rev-vdW-DF2 predicts that the band of the bend of OH bonded to Si (mixed with the Si-O stretch of OH bonded to Si; the 2nd highest in wavenumber of 3 such; one mode per cell) at the reacting site before the step (O)2Hf(NEtMe)2* + H2O → (O)2Hf(NEtMe)(OH)* + HNEtMe (earlier: Hf(NEtMe)4 binds at O-H and loses NEtMe as HNEtMe, then the grafted group loses NEtMe as HNEtMe to another O-H) on amorphous SiO₂ with a surface OH density of 4.1 nm⁻² (1.5 nm² cell) (remark: not checked against measurements; one small patch, and a learned potential made the glass) has an out-of-plane IR intensity per cell of 21 km/mol. GGA-PBEsol gives the band of the antisymmetric Si-H stretch of SiH3 bonded to Ge (one mode per cell) at the reacting site after the step Si2H6(g) → SiH3* + SiH3* (at two bonded surface atoms (bare Si and bare Ge)) on otherwise H-covered Si(110) (1.3 nm² cell) (remark: not checked against measurements; the product may have lower forms; rough, from few k-points) an infrared band strength per cell, summed over the two in-plane axes of 120 km/mol.